Crystal; Symmetry; Functional; Excess of the DOS just below EF over the DOS just above EF [%]; Lesser of the two DOS values on either side of the Fermi level [per eV per atom]
Li₃Sc₅W₁₂Si₁₆; P1, triclinic; PBEsol; -21; 0.25
MgPd₃; P6₃/mmc, hexagonal; r2SCAN; 35; 0.59
Pd₃In; P6₃/mmc, hexagonal; r2SCAN; 60; 0.30
Ti3N; P42/mnm; r2SCAN; 9; 0.39
A15 Ta₃Sn; -; r2SCAN; 31; 0.71
Ca₄MgNiSi₂; I4/mcm, tetragonal; r2SCAN; -52; 0.11
ScNi₂Ge₂; I4/mmm, tetragonal; r2SCAN; 25; 0.54
Pd₃Tl; P6₃/mmc, hexagonal; r2SCAN; 64; 0.29
LaPd₃; P6₃/mmc, hexagonal; r2SCAN; 0.00; 0.28
CaPd3; P63/mmc; r2SCAN; 51; 0.43